Crystal & Functional & Remark & Result \\
\hline
single Ir atom adsorbed at an A-type, square-microfaceted step of Hf(0001) & RPBE & the same calculation in r2SCAN+rVV10 missed its lab check on barriers; the program warned about an electronic state; the slab's magnetism may be an artefact & edge-diffusion activation barrier at the lower step edge (hop mechanism) 0.832 eV \\
single Pt atom adsorbed at an A-type, square-microfaceted step of Zn(0001) & RPBE & the same calculation in r2SCAN+rVV10 missed its lab check on barriers; the adatom is metastable, as it's lower once it enters or rearranges the surface; probably depends on the cell's size & edge-diffusion activation barrier at the lower step edge (hop mechanism) 0.107 eV \\
a single Sn adatom at a close-packed step of V(110) & r2SCAN+rVV10 & this method missed its lab check on barriers; the search for paths was incomplete & edge-diffusion activation barrier at the lower step edge (hop mechanism) 0.276 eV; downhill hopping barrier across the step, from the upper edge 0.992 eV \\
isolated Hf adatom at a close-packed step edge of Ag(100) & DFT (PBEsol) & the same calculation in r2SCAN+rVV10 missed its lab check on barriers; the adatom is metastable, as it's lower once it enters or rearranges the surface; it may sink or react before it hops & edge-diffusion activation barrier at the lower step edge (hop mechanism) 0.525 eV; downhill hopping barrier across the step, from the upper edge 1.342 eV; activation energy for step descent via the exchange mechanism, starting at the upper edge 0.181 eV \\